First-principles data

fluorinated α-Al2O3(1-102) slab, 8.2 F nm⁻² terminal and 8.2 F nm⁻² bridging, recoil ejection of AlF from the surface, kick away from the surface along its normal, on AlF as a whole, 3 Al-O and 2 Al-F anchoring bonds, Al 1.57 Å below the topmost atom, 1.22 nm² cell, 0 K by RPBE on r2SCAN geometries (remark: not checked against measurements) -> single-point removal energy of neutral AlF with no geometry optimization 9.05 eV
L12 Al3Sc(111) / 4 atomic planes of Mo2N (fcc metal with ordered N in half of its octahedral holes)(001) / L12 Al3Sc(111) junction, listed from the bottom up, matched at 3:5:3 surface cells, strained by up to 2.6%, close-packed rows parallel, the two leads twinned by PBEsol + Landauer transport (remark: the same calculation in r2SCAN missed its lab check on sharp joins of pure metals; an idealized interface) -> areal resistance 4.64 fΩ m², average electron reflection coefficient 71.7 %, area-normalized Landauer conductance 0.1544 ×10¹⁵ S/m²
clean W(110), one impact of a neutral 25 eV Kr atom, arriving at 90° to the surface plane, directed at a point 0.1 Å from the highest tungsten atom, line of approach 0.10 Å from top W and 1.48 Å from W 2.1 Å down from the top, target at 0 K, depths beneath the host's outermost atom, negative toward the vacuum by r2SCAN molecular dynamics (remark: one trajectory, not a mean) -> instantaneous penetration depth of the projectile at 61.9 fs -1.96 Å, instantaneous penetration depth of the projectile at 79.8 fs -2.60 Å, instantaneous penetration depth of the projectile at 97.1 fs -3.24 Å, instantaneous penetration depth of the projectile at 114.2 fs -3.89 Å
hexagonal lanthanum(III) oxide (P-3m1), substitutional carbon on the oxygen site (C_O), net spin moment: 1 μB for charge +3, 2 μB for charge +2, metastable defect configuration for charge +2 by hybrid DFT (HSE06) (remark: one charge is never the lowest (negative U); a lower electronic state was found; the carrier changes its orbital on the way; the host also self-traps holes; such barriers missed their lab check, and real ones can be far lower) -> non-radiative hole-capture barrier by Marcus theory, starting from charge state +2 1.95 eV
H-MoSTe/MoSe2 heterobilayer with AbA CaC stacking (top layer Te-Mo-S from the bottom up), stacking listed bottom to top, anions in uppercase, layers strained to a common in-plane lattice constant by HSE06-D3(BJ) on r2SCAN+rVV10 geometries (remark: not checked against measurements) -> ΔV (top vacuum − bottom vacuum) -1454.3 mV
bilayer of GaSe-type Ga2SSe (S-Ga-Ga-Se from the bottom) on HfS2 sliding from AbC AbbA to AbC BccB stacking, stacking listed bottom to top, anions in uppercase, layers strained to a common in-plane lattice constant by r2SCAN+rVV10 (remark: not checked against measurements; the shear stress is rough) -> peak interlayer shear stress (out of AbC AbbA stacking) 372 MPa
alpha-quartz silicon dioxide, aluminum-copper pair (Al_Si–Cu_i), ground-state configuration in each charge state by DFT (r2SCAN) (remark: the supercell may bias an open shell's anisotropy; not checked against measurements) -> strain derivative of the defect formation energy, dE_f/dε, for biaxial tension in the (001) plane, q = +1, EF at the VBM -82 meV/%, strain derivative of the defect formation energy for uniaxial stress along [100] (tensile strain positive), charge state +1, EF at the VBM, minimum over defect orientations -74 meV/%, maximum strain derivative of the defect formation energy over orientations, uniaxial tension along [100], charge state +1, Fermi level at the VBM -10 meV/%
a-GaZnO (Ga:Zn = 1:1), O atom (bonded to 4 Zn; 3.21 Å from the defect) at interstitial H (charge -1; as a hydroxyl; nearest metals Zn at 2.5 Å, Zn at 2.6 Å, Zn at 3.0 Å, Ga at 3.0 Å and Zn at 3.2 Å) by HSE06 on r2SCAN geometries (remark: such values missed their lab check; a learned potential made the glass; metals trap two of the electrons) -> nuclear quadrupole coupling constant C_Q of ¹⁷O -1.94 MHz
ruthenium monosilicide (Pm-3m), vacancy-mediated migration of indium, on the Ru sublattice, in a pair with one Ru vacancy by DFT (r2SCAN) -> Bader charge on In in the most stable configuration 0.56 e, local magnetic moment on In in the most stable configuration 0 μ_B, ΔV_rel (ground state) 5.1 Å³, shortest In-Si distance in the lowest-energy state 2.63 Å, shortest In-Ru distance in the lowest-energy state 2.83 Å
tin diffusion along the CSL heterointerface of Cu(111) and β-phase Si3N4(0001), near-coincidence 9:1 cell, rotated through 0°, Si3N4 layer under -0.3% and -0.3% in-plane strain by DFT (r2SCAN) (remark: this method missed its lab check; an idealized interface) -> segregation energy relative to the most stable site in bulk Cu (negative = favourable) -0.43 eV
reaction TiCpCl3* → TiCl3* + (Cp)* on Al-terminated Al3Ti(110) precovered with 17.1 H per nm², cell cross-section 1.4 nm^2 by optB88-vdW//rev-vdW-DF2 (remark: the same calculation in rev-vdW-DF2 missed its lab check on clean surfaces' barriers; the layer rearranges into a higher form than its reference, and a lower one may exist; the search may have missed a lower arrangement of the layer; the path may rise further; any barrier to entering the layer is left out; only an estimate, as no saddle converged) -> Ea,app (from the gas-phase reactant) 0.05 eV
a-GaZnO (Ga:Zn = 1:5), Zn atom (neighbours O at 1.93, 2.08 and 2.09 Å; H at 1.63 and 2.19 Å; nearest metal Zn at 2.72 Å; 1.63 Å from the defect) at an O vacancy holding two H (charge 0; as two H on metals; the missing O was bonded to 4 Zn; nearest metals Zn at 2.0 Å, Zn at 2.1 Å, Zn at 2.4 Å, Zn at 2.8 Å and Zn at 2.9 Å) by DFT (r2SCAN) (remark: such values missed their lab check; a learned potential made the glass; includes a lasting rearrangement of the glass) -> ⁶⁷Zn quadrupole coupling constant (C_Q) -21.9 MHz, quadrupolar asymmetry parameter ηQ 0.76
wurtzite GaN (P63mc), Ca on Ga's site next to interstitial F, charge -1, spin 1/2, about C1 symmetry, nucleus: N with 4 Ga at 1.94 to 1.96 Å, 2.72 Å from the atom with the most spin by PBEsol on HSE06 geometries -> a_iso(¹⁴N) 9.87 MHz, ¹⁴N anisotropic hyperfine constant b (A∥ = a + 2b) 5.62 MHz, net spin within the atom's Voronoi cell 0.109 electrons
nickel monoaluminide (Pm-3m), substitutional calcium on the aluminum site (Ca_Al) by DFT (r2SCAN) (remark: not checked against measurements) -> solution energy of Ca relative to bulk Ca and bulk Al 2.95 eV
SiOCN glass (H atomic fraction 11%, model stoichiometry Si40O40N18C10H14), reaction Si-C + HCl → Si-Cl + H-C of one molecule with one Si-C bond, attacked site SiO_2N_1C_1, representative 1.88 Å bond, leaving C bound to 4 Si at 105°, 111° and 122° to it by transition-state theory on r2SCAN+rVV10 (remark: not checked against measurements; the glass is a bond-switching model; the highest of 2 saddles; rough, as the saddle's unstable mode wasn't resolved; a higher saddle may lie on the way; no tunnelling or back reaction) -> log10 of the attempt frequency in s⁻¹ at 25 °C, including the zero-point energy factor 11.0, log10 rate coefficient (s⁻¹, molecule already at the bond, 400 °C) -5.1, log10 of the number of reactions per bond per second at 400 °C when equilibrated with the gas at 1 bar -8.8, log10 of the attempt frequency in s⁻¹ at 400 °C, including the zero-point energy factor 11.4, log10 rate coefficient (s⁻¹, molecule already at the bond, 900 °C) 2.0, log10 of the number of reactions per bond per second at 900 °C when equilibrated with the gas at 1 bar -2.9
amorphous Ga2O3, O atom (bonded to 3 Ga at 1.84 to 2.00 Å) (the lower in coupling of 2 such), defect-free, quenched sample 8 by HSE06 on r2SCAN geometries (remark: such values missed their lab check; a learned potential made the glass; the sign means little, as η is near 1) -> nuclear quadrupole coupling constant C_Q of ¹⁷O 5.44 MHz
a-InZnO (In:Zn = 1:5), O atom (bonded to 1 In and 3 Zn; 2.89 Å from the defect) at an O vacancy (charge +2; the missing O was bonded to 2 In and 2 Zn; nearest metals Zn at 2.0 Å, In at 2.4 Å, Zn at 2.6 Å, In at 2.9 Å and Zn at 3.3 Å) by LAK on r2SCAN geometries (remark: such values missed their lab check; a learned potential made the glass) -> nuclear quadrupole coupling constant C_Q of ¹⁷O -2.94 MHz
the gas-phase ligand exchange NiCp(NO) + Al(CH3)3 → Ni(CH3)(NO) + Al(CH3)2Cp by r2SCAN-D4//ωB97X-D3(BJ) (remark: not checked against measurements; spin-contaminated) -> ΔH_rxn at 298 K 171.1 kJ mol⁻¹
isolated (110)-oriented ZnO slab with 10 cation planes, cut from the F-43m zinc blende structure, Miller indices referred to a 4.5 × 4.5 × 4.5 Å cell, 2×2 surface cell, 3 H2O adsorbed per 58 Å² cell on each surface by LDA on r2SCAN+rVV10 geometries (remark: the same calculation in r2SCAN+rVV10 missed its lab check) -> E_surf (mean of both faces, relative to the crystal and free H2O at 0 K) -0.07 J m-2, ΔE_ads per H2O vs. the bare slab (exothermic if negative) -1.537 eV
GeSe (amorphous), reaction Ge-Ge + H2O → Ge-OH + H-Ge of one molecule with one Ge-Ge bond, single site chosen for a low-energy TS: bond length 2.65 Å, Ge under attack bound to 2 Se and 2 Ge, departing Ge bound to 2 Se and 2 Ge with angles of 99°, 108° and 140° to that bond by r2SCAN on r2SCAN+rVV10 geometries (remark: barely checked against measurements; a learned potential made the glass; probably about 0.2 eV too low, to judge by coupled cluster on molecules; the highest of 2 saddles) -> transition-state energy relative to the gas-phase molecule and pristine glass 1.06 eV, barrier to reaction from the molecule's energetically most favourable state beside the bond 0.81 eV
4H-SiC (P63mc), Mg on Si's site next to Ti on Si's site, 4H polytype, charge 0, spin 1, on the quasi-cubic site of Si and the quasi-cubic site of Si, about C1 symmetry, nucleus: Ti with 4 C at 1.91 to 2.03 Å, part of the defect, 4.98 Å from the atom with the most spin by PBEsol on HSE06 geometries (remark: the ground state is unsure) -> net spin within the atom's Voronoi cell 0.044 electrons
one Nb atom on substrate-free monolayer 1H-MoTe2 with an isolated O_Te point defect in the top Te sublayer, activated state for permeation through the membrane by r2SCAN+rVV10 (remark: the spin state depends on the k-mesh; the top is a crossing of two electronic states) -> site-projected moment of Nb (Hirshfeld scheme) 2.26 μ_B, M_tot 5 μ_B
amorphous ZrO2 film on amorphous Al2O3, Zr atom (bonded to 5 O at 1.99 to 2.11 Å; 2.2 Å from the defect's centre; 1.0 Å into the amorphous ZrO2 from the interface) at an O vacancy (charge +1; spin moment 1 μB; 0.1 Å into the amorphous Al2O3 from the interface) in a stack by hybrid DFT (HSE06) (remark: one small model of the interface; atoms move off their sites; the defect has rebonded away from its first site) -> q_IAO(Zr) in the ground state 1.61 e
amorphous In-Zn oxide (In:Zn = 5:1), O atom (bonded to 3 In and 1 Zn; 3.69 Å from the defect) at an O vacancy (charge 0; the missing O was bonded to 3 In; nearest metals In at 1.5 Å, In at 1.9 Å, In at 2.7 Å, In at 2.8 Å and Zn at 2.9 Å) by HSE06 on r2SCAN geometries (remark: such values missed their lab check; a learned potential made the glass; the sign means little, as η is near 1) -> nuclear quadrupole coupling constant C_Q of ¹⁷O -2.32 MHz